First-principles data

Compound  Symmetry  Theory  Median energy of optical transitions [eV]
BaSr3SnS5  Cm  GGA-PBEsol  4.467